Relaxed structures from a DFT study of an O vacancy near the interface of Al2O3 on Si(001)

They can include metastable forms and reference structures, such as a clean host or a free molecule. Learned potentials proposed many of the starting structures, and made any amorphous part.

A periodic cell (Al108H8O185Si208, charge +1, net moment 1 μB), relaxed in HSE06:
509
Lattice="10.8885 10.8885 0 -10.8885 10.8885 0 0.0498 0.3116 31.9149" pbc="T T T"
O -1.224 12.63 0.003
O 1.452 4.201 0.12
O -6.865 7.1 0.13
O 3.984 7.057 0.135
O 1.334 15.134 0.107
Si -4.868 10.448 0.532
Si 5.955 10.393 0.505
Si -2.526 2.603 0.565
Si 0.272 5.28 0.595
Si 5.084 5.912 0.566
Si -5.76 5.965 0.561
Si -0.12 11.443 0.558
Si -2.558 13.509 0.583
Si 0.172 16.235 0.601
Si -0.204 0.472 0.709
Si 2.89 8.151 0.703
Si -7.857 8.257 0.737
Si -3.14 8.792 0.673
Si 7.708 8.766 0.669
Si 2.479 14.106 0.74
Si 2.562 3.15 0.77
Si -1.328 9.767 1.798
Si 6.837 12.229 1.814
Si 1.374 17.869 1.845
Si -1.344 4.178 1.897
Si 1.35 6.908 1.929
Si -4.085 7.016 1.877
Si 6.759 6.99 1.865
Si 4.173 9.679 1.907
Si 9.474 9.714 1.891
Si -4.024 12.244 1.873
Si -1.38 15.088 1.926
Si 1.407 1.544 2.028
Si 4.105 4.328 2.022
Si -6.583 9.683 2.011
Si 1.368 12.493 2.024
Si 4.092 15.25 1.954
Si 5.492 13.738 3.137
Si -2.698 5.611 3.185
Si 0.002 8.356 3.18
Si 2.794 11.067 3.23
Si -5.375 13.723 3.195
Si -2.729 16.509 3.207
Si 0.016 19.223 3.197
Si 5.444 8.297 3.331
Si -8.052 11.034 3.269
Si -2.639 11.034 3.324
Si 8.173 11.041 3.341
Si 2.71 16.56 3.323
Si -0.018 2.869 3.356
Si 2.713 5.626 3.379
Si -5.351 8.293 3.403
Si -0.034 13.797 3.373
Si -4.051 4.221 4.541
Si -1.342 6.98 4.571
Si -9.484 9.678 4.577
Si 1.401 9.686 4.56
Si -6.744 12.428 4.627
Si 4.14 12.432 4.586
Si -4.052 15.115 4.579
Si -1.354 17.869 4.578
Si -1.356 1.506 4.694
Si 1.365 4.233 4.688
Si -6.787 6.971 4.688
Si 4.089 6.972 4.699
Si -3.985 9.669 4.698
Si 6.824 9.653 4.672
Si -1.339 12.406 4.705
Si 1.372 15.167 4.662
Si 0.052 0.135 5.974
Si -2.719 2.902 5.989
Si 2.758 2.866 6
Si -5.403 5.566 5.957
Si 0.008 5.632 5.985
Si 5.479 5.575 5.973
Si -8.15 8.341 5.999
Si -2.652 8.296 6.025
Si 8.204 8.305 6.001
Si 2.727 8.351 5.996
Si 0.062 11.028 5.976
Si -5.39 11.055 5.997
Si 5.469 11.062 5.986
Si -2.71 13.789 6.005
Si 2.758 13.771 5.963
Si 0.009 16.528 5.989
Si 1.397 1.496 7.35
Si 4.119 4.235 7.339
Si -1.341 4.256 7.342
Si -4.047 6.927 7.338
Si 6.838 6.934 7.343
Si -6.773 9.691 7.345
Si -1.285 9.676 7.348
Si 4.102 9.697 7.345
Si 9.579 9.676 7.334
Si 1.409 12.397 7.334
Si -1.333 15.145 7.347
Si 4.123 15.117 7.322
Si 1.386 6.976 7.353
Si -4.049 12.418 7.371
Si 6.832 12.414 7.355
Si 1.386 17.867 7.356
Si 0.024 2.871 8.691
Si -2.686 5.597 8.72
Si 2.768 5.601 8.691
Si -5.408 8.309 8.69
Si 0.047 8.334 8.723
Si 5.475 8.317 8.688
Si -8.137 11.028 8.716
Si -2.656 11.04 8.697
Si 2.749 11.039 8.715
Si 8.222 11.043 8.691
Si -5.421 13.781 8.711
Si 0.032 13.758 8.689
Si 5.465 13.777 8.701
Si -2.684 16.489 8.717
Si 2.77 16.482 8.682
Si 0.036 19.226 8.711
Si 1.4 4.233 10.034
Si -4.02 9.667 10.038
Si 6.862 9.67 10.038
Si -6.773 12.4 10.041
Si 4.116 12.403 10.041
Si 1.402 15.121 10.031
Si -1.325 1.51 10.083
Si -4.046 4.229 10.063
Si -6.756 6.939 10.061
Si 4.132 6.948 10.067
Si -1.325 6.984 10.056
Si -9.502 9.677 10.09
Si 1.394 9.682 10.095
Si -1.316 12.399 10.086
Si -4.042 15.125 10.066
Si -1.327 17.875 10.053
Si 2.743 2.85 11.391
Si -2.718 2.857 11.436
Si -5.356 5.61 11.438
Si 0.044 5.615 11.371
Si -8.133 8.289 11.411
Si -2.679 8.32 11.443
Si 2.761 8.3 11.422
Si 8.209 8.324 11.44
Si -5.366 11.065 11.363
Si 5.518 11.066 11.364
Si 2.742 13.739 11.391
Si -2.711 13.751 11.434
Si -5.353 16.506 11.439
Si 0.043 16.504 11.366
Si 0.025 0.144 11.47
Si 0.03 11.032 11.477
Si -1.348 4.285 12.696
Si -6.705 9.676 12.657
Si 4.181 9.691 12.673
Si -6.718 15.065 12.688
Si 4.164 15.064 12.691
Si -1.349 15.181 12.7
Si 1.402 1.515 12.807
Si 1.385 6.935 12.779
Si -3.986 6.956 12.85
Si -1.364 9.682 12.847
Si 9.52 9.686 12.845
Si -4.055 12.376 12.829
Si 1.402 12.409 12.814
Si 6.826 12.37 12.831
Si 1.381 17.819 12.775
Si -3.987 17.855 12.852
Si 2.831 5.516 13.998
Si -8.027 10.981 14.044
Si 2.822 16.402 14
Si -0.051 2.936 14.051
Si -5.37 8.408 14.093
Si 5.525 8.425 14.101
Si 2.858 10.996 14.065
Si -0.052 13.832 14.056
Si -2.608 5.557 14.217
Si -0.007 8.275 14.162
Si 5.45 13.748 14.166
Si -5.425 13.758 14.169
Si -2.611 16.458 14.221
Si -0.008 19.167 14.153
Si -2.736 11.036 14.266
Si 8.144 11.032 14.271
Si 1.452 4.179 15.34
Si -6.736 6.95 15.258
Si 4.162 6.961 15.253
Si -9.433 9.658 15.351
Si 1.445 9.668 15.362
Si 1.444 15.076 15.354
Si -1.388 1.64 15.511
Si -6.78 12.353 15.532
Si -1.391 12.54 15.515
Si -4.041 15.088 15.545
Si 6.845 15.066 15.524
Si 4.095 12.371 15.563
Si -1.281 6.924 15.665
Si -4.119 9.674 15.688
Si 6.758 9.688 15.715
Si -1.29 17.835 15.663
Si -10.414 11.479 16.386
Si 0.47 11.495 16.4
Si -8.721 13.157 16.536
Si -5.194 5.874 16.634
Si 5.705 5.911 16.65
Si 2.683 8.126 16.602
Si 2.155 13.181 16.582
Si 2.685 19.013 16.613
Si 0.538 5.792 16.736
Si 0.522 16.703 16.73
Si -2.923 8.075 16.982
Si 7.968 13.594 17.035
Si -2.909 18.994 17.01
O 1.576 7.014 17.139
Si -5.291 11.306 17.065
Si 5.582 11.329 17.103
Si -2.922 13.604 17.052
O 1.572 17.907 17.157
O -4.041 6.891 17.253
O -4.034 17.806 17.31
O -3.935 12.271 17.492
O 6.964 12.266 17.523
H 4.918 5.366 17.774
O -7.284 8.694 17.8
O 3.601 8.695 17.792
H -10.709 11.19 17.819
H 0.14 11.214 17.827
H 4.935 16.208 17.773
O 0.49 5.011 18.179
O -8.676 13.215 18.204
O 0.436 15.939 18.177
O 2.174 13.253 18.251
O -2.393 8.717 18.359
O 8.544 8.765 18.364
O -2.563 3.322 18.462
O -2.584 14.169 18.509
O -5.674 11.24 18.717
O 5.172 11.293 18.748
Al 1.109 3.581 19.21
Al 0.992 14.542 19.248
O -9.371 10.008 19.278
O 1.489 10.038 19.255
Al -9.245 11.713 19.256
Al 1.586 11.753 19.276
Al 3.723 8.244 19.443
Al -3.878 11.752 19.373
Al 7.026 11.771 19.409
Al -7.142 8.239 19.452
O -2.123 11.447 19.537
O 2.548 4.625 19.592
O -5.444 7.578 19.621
O 8.786 11.49 19.613
O 0.376 2.013 19.663
Al 1.174 5.993 19.725
O 5.407 7.565 19.656
O 0.309 12.952 19.672
O 2.414 15.558 19.683
Al 1.141 16.956 19.727
O -5.383 15.528 19.836
O -3 5.563 19.879
Al -2.278 9.59 19.876
Al 8.674 9.608 19.912
O 5.28 15.608 19.886
O -2.925 16.452 19.86
O 2.237 7.45 19.975
Al -4.576 17.019 20.037
O 2.267 18.346 20.02
Al -3.177 3.735 20.132
Al -4.665 6.1 20.082
O -0.2 7.137 20.053
O -0.181 18.133 20.08
Al -3.264 14.636 20.163
Al 0.836 8.742 20.259
O -3.982 10.144 20.321
O 6.929 10.138 20.278
O -4.276 13.13 20.345
O 6.598 13.202 20.306
Al -6.417 11.063 20.404
Al 4.394 11.12 20.419
Al 0.875 19.673 20.363
Al 3.967 4.361 20.548
O 0.304 4.604 20.525
O -7.961 11.906 20.486
Al -1.111 12.461 20.549
O 0.118 15.643 20.514
Al -1.018 1.565 20.616
O 2.82 11.921 20.585
Al -1.771 6.592 20.688
O -6.583 9.372 20.698
O 4.268 9.412 20.665
O -0.755 9.525 20.72
Al 3.808 15.323 20.668
Al -1.694 17.429 20.697
O -0.702 20.53 20.814
Al 6.01 8.737 20.921
Al -4.85 8.681 20.963
O -2.759 18.948 21.049
O -2.84 8.052 21.07
O -1.783 3.102 21.162
O -1.794 13.971 21.212
O -6.725 13.868 21.634
O 4.098 13.905 21.682
O 6.202 6.527 21.793
O -4.794 6.585 21.829
O -5.64 11.577 21.929
O 5.264 11.618 21.887
O -0.321 11.675 21.911
O -0.238 0.924 22.043
O 3.492 5.429 21.971
O 1.346 9.187 22.02
Al 5.855 13.395 22.047
Al -0.41 4.378 22.1
Al -8.049 12.727 22.052
Al 2.706 12.874 22.07
Al -5.008 13.339 22.085
O -3.922 14.884 22.092
O 6.948 14.939 22.059
Al -0.384 15.236 22.14
O 1.393 20.096 22.127
O -1.737 5.669 22.23
O 1.455 14.136 22.213
O 3.361 16.352 22.155
O -1.776 16.519 22.256
O 1.559 3.047 22.38
Al -0.318 9.891 22.426
Al -0.229 20.928 22.522
Al 4.744 6.371 22.729
O -4.633 9.093 22.742
O 6.211 9.139 22.673
Al 4.633 17.365 22.782
Al -2.628 19.305 22.826
Al 2.248 4.576 22.925
O 0.805 5.545 22.931
Al -2.718 8.386 22.873
Al -4.203 10.888 22.885
Al 6.703 10.93 22.86
O -3.481 12.503 22.94
O 7.373 12.563 22.914
Al -2.548 3.124 22.97
Al -2.544 13.97 23.007
Al -3.716 5.55 23.135
O -0.901 8.24 23.122
Al 2.134 15.493 23.113
Al -3.584 16.437 23.076
O 0.688 16.444 23.145
O 4.042 7.858 23.195
Al 2.487 8.666 23.197
O -2.497 10.169 23.201
O 8.356 10.186 23.225
O -0.862 19.188 23.179
O -6.888 7.992 23.28
O -8.677 11.711 23.336
O -0.804 3.158 23.44
Al -8.444 8.797 23.43
Al 0.243 12.446 23.375
Al 0.446 1.79 23.513
O 2.002 12.082 23.521
O -0.777 13.895 23.501
Al 0.013 6.878 23.791
O -3.214 18.048 23.925
O -3.221 7.114 23.996
O -5.529 13.578 23.981
O 5.285 13.639 23.973
O -5.323 16.418 24.005
O 5.433 16.44 24.005
Al 0.038 17.896 23.969
Al 5.005 9.187 24.125
O 3.278 9.866 24.242
O -0.151 10.812 24.205
O -0.176 21.724 24.248
O -2.973 4.329 24.326
Al -5.875 9.156 24.312
O -2.839 15.244 24.335
O 3.061 4.102 24.398
O 1.524 7.743 24.377
O -5.117 10.795 24.493
O 5.822 10.813 24.475
O 2.866 14.813 24.595
O 1.496 18.734 24.588
Al -6.076 15.054 24.696
Al 4.702 15.08 24.738
O -7.667 9.734 24.793
Al -1.78 10.506 24.8
Al 9.103 10.483 24.829
Al 2.293 11.117 25.095
Al -8.692 11.348 25.105
Al -5.737 12.283 25.117
Al 5.205 12.306 25.069
O -0.578 5.985 25.176
O 1.106 2.055 25.27
O -0.637 17.137 25.402
Al -2.019 5.057 25.564
Al 7.358 7.714 25.569
O 5.661 8.331 25.591
O 3.56 12.272 25.638
Al -2.015 16.041 25.638
Al -3.396 7.729 25.692
O -5.103 8.294 25.669
O -2.229 9.078 25.681
O 8.511 9.054 25.714
O -7.375 12.457 25.692
Al 2.399 3.128 25.829
Al 1.97 8.069 26.043
Al 2.409 13.645 25.964
O 1.123 12.344 26.083
O -2.295 11.533 26.172
O 8.493 11.485 26.191
Al 2.04 19.413 26.199
O 1.916 4.855 26.508
O -2.977 6.193 26.519
O 2.018 9.804 26.486
O -9.437 10.296 26.452
O -6.332 15.195 26.474
O 4.637 15.413 26.479
O -3.191 17.09 26.464
O -4.954 12.88 26.594
O 5.917 12.993 26.562
O 3.49 7.352 26.719
O -1.005 4.197 26.77
Al 0.295 5.59 26.771
O 1.856 15.921 26.814
O 3.515 18.417 26.777
O 0.658 7.348 26.916
O -1.001 15.244 26.867
Al 0.273 16.794 26.965
Al 3.457 5.621 27.062
Al 3.475 16.685 27.064
Al -3.441 12.329 27.232
Al 7.384 12.338 27.213
O 0.776 18.561 27.181
Al 8.19 9.818 27.338
Al 5.199 8.139 27.361
Al -5.625 8.19 27.432
Al -2.474 9.859 27.359
Al 0.459 11.37 27.538
O 3.02 13.885 27.64
O -3.481 8.414 27.657
O 7.091 8.412 27.706
Al -6.101 13.75 27.703
O -8.098 13.771 27.729
Al 4.88 13.95 27.696
O -0.667 9.916 27.788
Al -10.462 10.924 27.772
O -0.988 20.718 27.935
Al -1.163 3.06 28.064
Al -1.259 14.096 28.126
Al -3.088 6.771 28.237
O 6.979 10.945 28.203
O 8.013 13.595 28.219
O -2.948 13.682 28.2
Al -3.32 17.594 28.195
O 5.592 6.62 28.287
O -5.078 6.699 28.325
Al 0.042 8.279 28.316
O 4.443 9.559 28.29
Al 2.638 9.694 28.255
O -3.671 10.964 28.287
O -0.239 1.587 28.366
O -6.086 9.533 28.353
O -0.374 12.626 28.442
O 1.981 11.302 28.538
Al -0.282 19.14 28.489
O 0.526 5.212 28.582
O -1.562 17.979 28.601
Al 1.89 15.416 28.706
Al 1.923 4.185 28.834
O 3.315 5.282 28.833
O -1.289 7.199 28.758
O -6.389 12.281 28.816
O 3.424 16.318 28.849
O 0.443 16.408 28.76
O 4.54 12.401 28.886
O 1.572 8.634 29.027
O -9.06 10.987 28.953
Al -8.123 12.452 28.978
Al 2.808 12.736 29.001
O -5.288 14.731 28.967
O 5.74 14.842 28.956
Al 5.448 10.878 29.136
Al -5.309 10.816 29.154
O -2.737 5.346 29.268
O -2.968 16.235 29.313
Al 4.978 5.441 29.445
Al 5.098 16.446 29.44
Al -0.935 5.573 29.643
Al -3.622 14.637 29.594
Al 7.41 14.674 29.557
O -0.925 3.589 29.744
O 1.656 13.914 29.679
Al -1.124 16.499 29.713
O -1.002 14.623 29.788
O 1.697 2.732 29.893
O 0.515 19.597 29.885
Al 0.009 2.136 30.226
Al 0.031 13.185 30.198
Al -9.47 10.006 30.405
O 5.632 10.772 30.834
O -5.134 10.949 30.873
O 0.625 11.707 30.999
O -5.267 5.654 31.057
O -10.448 11.392 31.071
O -5.379 16.472 31.05
O -0.406 6.115 31.186
H -2.735 8.699 31.194
H 8.162 8.706 31.196
O -3.4 14.148 31.206
O 7.566 14.142 31.166
O -0.656 17.057 31.277
O -8.266 9.612 31.515
H 3.256 13.743 31.533
H -7.487 13.7 31.603
O -1.106 2.013 31.904
